Calculated properties

compound; space group; experiment; theory; remark; result
Bi2La6Te3S; No. 12; -; HSE06; -; calculated band gap with spin-orbit coupling 0.00 eV
CuAg2Br2Cl; No. 36; -; r2SCAN+rVV10 shifted to the HSE06 gap; -; "refractive index at long wavelengths 2.18; electronic permittivity 4.76; refractive index at 589 nm 2.37; birefringence at long wavelengths 0.136; birefringence at 589 nm 0.287; onset of direct absorption at 1 per μm 2.00 eV"
Y-Ru-Zn compound Y4RuZn3; No. 47; -; r2SCAN; -; "plasma frequency 3.76 eV; rms Fermi velocity 3.89 ×10⁵ m/s; resistivity times mean free path 15.2 ×10⁻¹⁶ Ω m²; lowest plasma frequency 3.08 eV; highest plasma frequency 4.25 eV; resistivity times mean free path along best axis 12.6 ×10⁻¹⁶ Ω m²"
barium palladium antimonide (BaPd2Sb2); No. 139; -; r2SCAN+rVV10; -; resistivity times mean free path along worst axis 17.8 ×10⁻¹⁶ Ω m²
lanthanum iridium germanide (La3Ir2Ge4); No. 12; -; r2SCAN; -; "electrons per atom (filled shells, Ge 4s) 1.4; band centre from the Fermi level (filled shells, Ge 4s) -8.82 eV; electrons per atom (filled shells, Ge 4p) 2.7; band centre from the Fermi level (filled shells, Ge 4p) -2.99 eV"
nickel chromium oxide (NiCr2O4); No. 46; NiCr2O4 (spinel, Fd-3m): optical gap 1.8 eV (ceramic, 298 K, direct-transition plot, UV-Vis absorption); r2SCAN+U; -; calculated band gap 2.33 eV
rubidium terbium thulium telluride (Rb2TbTmTe4); No. 10; -; r2SCAN+rVV10; 4f levels left out; "energy above hull 0.0 meV/atom; density 5.77 g/cm³"
Pd8Te2Se; No. 12; -; r2SCAN; -; "colour CIELAB (L*) 77; colour CIELAB (a*) 0.00; colour CIELAB (b*) 2; colour CIELAB (C*) 2"
Ca2AgAu; Amm2; -; r2SCAN; -; "elastic constant (C44) 17.3 GPa; elastic constant (C55) 25.2 GPa; elastic constant (C66) 24.8 GPa"
magnesium zirconium germanide (MgZr2Ge2); No. 127; -; r2SCAN; -; "mean Bader basin volume (Mg) 7.5 Å³; mean Bader basin volume (Zr) 17.1 Å³; mean Bader basin volume (Ge) 27.1 Å³"
NaBaP3O9·3H2O; P-1; -; HSE06; -; "calculated least direct gap 7.27 eV; calculated band gap with spin-orbit coupling 7.23 eV"
barium yttrium boride (Ba2YB18); No. 123; -; r2SCAN; -; "states at the Fermi level per eV per atom of its element (Ba 5d) 0.097; states at the Fermi level per eV per atom of its element (Y 4d) 0.35; states at the Fermi level per eV per atom of its element (B 2p) 0.031"
Er-Os-Ga compound Er2Os3Ga10; No. 127; -; r2SCAN; metallic, and in good metals electrons carry most of the heat; "bulk over shear modulus 1.64; longitudinal sound speed 4.90 km/s; transverse sound speed 2.84 km/s; mean sound speed 3.15 km/s; Debye temperature 369 K; minimum lattice thermal conductivity 0.91 W/(m K)"
Sc6RuGe2; P-62m; -; r2SCAN; -; mean interband ε2 from 800 to 2500 nm 35
potassium gallium neptunium chloride (K2GaNpCl6); No. 146; -; r2SCAN+U; -; "sizes of spin moments (with spin-orbit coupling, Np) 3.57 μB; net spin moment (with spin-orbit coupling) 3.88 μB per formula unit"
rubidium potassium thulium fluoride (Rb2KTmF6); No. 12; -; r2SCAN; -; "nearest neighbours (Tm–F) 2.13 Å; nearest neighbours (K–F) 2.57 Å; nearest neighbours (Rb–F) 2.79 Å"
AuGeP; No. 5; -; r2SCAN; -; volume 20.0 Å³/atom
Zr5Sb4; P63/mcm; -; r2SCAN; -; "absorption of a small sphere in water (400 to 700 nm) 16 μm²/μm³; absorption of a small sphere in water (700 to 1350 nm) 5.0 μm²/μm³"
Mn7Sb10O18Br8; No. 2; -; r2SCAN+U+rVV10; -; "electrons per atom (filled shells, Mn 3d) 5.2; band centre from the valence band top (filled shells, Mn 3d) -2.84 eV; electrons per atom (filled shells, Sb 5s) 1.6; band centre from the valence band top (filled shells, Sb 5s) -6.77 eV; electrons per atom (filled shells, Sb 5p) 1.5; band centre from the valence band top (filled shells, Sb 5p) -4.12 eV"
V-Mn-Co compound V4Mn3Co; No. 47; -; r2SCAN; -; "mean Bader basin volume (V) 10.8 Å³; mean Bader basin volume (Mn) 14.4 Å³; mean Bader basin volume (Co) 14.5 Å³"
Hf-Ta-Nb compound HfTaNb2; No. 225; -; r2SCAN; -; "states at the Fermi level per eV per atom of its element (Hf 5d) 1.43; states at the Fermi level per eV per atom of its element (Ta 5d) 1.13; states at the Fermi level per eV per atom of its element (Nb 4d) 1.57"
Am4O3Br4; No. 25; -; r2SCAN+rVV10; -; "magnetisation 1.23 T; spin polarisation at Fermi level 100 %"
Ti-Rh-Cu compound Ti4RhCu; No. 123; -; r2SCAN; -; "reflectance (450 nm) 55 %; reflectance (550 nm) 63 %; reflectance (633 nm) 60 %; reflectance (650 nm) 60 %"
PbNpIrO6; P-31c; -; r2SCAN; -; "energy above hull 107 meV/atom; cohesive energy 5.37 eV/atom; density 8.97 g/cm³; formation energy with spin-orbit coupling -1.881 eV/atom"
Ag-Zn-Ga compound Ag3Zn2Ga6; No. 166; -; r2SCAN; -; "plasma frequency 7.56 eV; rms Fermi velocity 10.9 ×10⁵ m/s; resistivity times mean free path 9.97 ×10⁻¹⁶ Ω m²; lowest plasma frequency 5.70 eV; highest plasma frequency 8.34 eV; resistivity times mean free path along best axis 8.39 ×10⁻¹⁶ Ω m²"
Zr-Rh-Al compound Zr2RhAl3; No. 194; -; r2SCAN; -; "absorption of a small sphere in water (400 to 700 nm) 15 μm²/μm³; absorption of a small sphere in water (700 to 1350 nm) 5.2 μm²/μm³"
Ca-Mn-Pt-Ga compound Ca2MnPt3Ga4; No. 115; -; r2SCAN; -; "electrons per atom (filled shells, Mn 3d) 5.5; band centre from the Fermi level (filled shells, Mn 3d) -3.20 eV; electrons per atom (filled shells, Pt 5d) 9.1; band centre from the Fermi level (filled shells, Pt 5d) -3.65 eV; electrons per atom (filled shells, Ga 4s) 1.3; band centre from the Fermi level (filled shells, Ga 4s) -6.74 eV"
Ni-Au-Ga compound NiAuGa; No. 12; -; r2SCAN; -; "absorption of a small sphere in water (400 to 700 nm) 17 μm²/μm³; absorption of a small sphere in water (700 to 1350 nm) 3.6 μm²/μm³"
titanium oxide (Ti9O17); No. 2; -; r2SCAN+U; -; "electron density of states mass 4.1 m_e; effective density of conduction states at 300 K 2.1e+20 per cm³; distance to the next conduction band of its spin 0.00 eV; hole density of states mass 16 m_e; effective density of valence states at 300 K 1.6e+21 per cm³; distance to the next valence band of its spin 0.03 eV"
Cr-Ni-Al compound CrNi15Al4; No. 123; -; r2SCAN; -; "shear modulus 103 GPa; Young's modulus 264 GPa; Poisson ratio 0.28; density 7.90 g/cm³; hydrostatic bulk modulus 202 GPa; universal anisotropy index 1.1"
Ga2ZnIr2NiHf3; No. 38; -; r2SCAN; -; "mean Bader basin volume (Hf) 13.1 Å³; mean Bader basin volume (Ni) 15.2 Å³; mean Bader basin volume (Ir) 23.2 Å³; mean Bader basin volume (Zn) 14.5 Å³; mean Bader basin volume (Ga) 15.3 Å³"
CaSeO3; No. 4; -; r2SCAN; -; elastic constant (C46) -3.3 GPa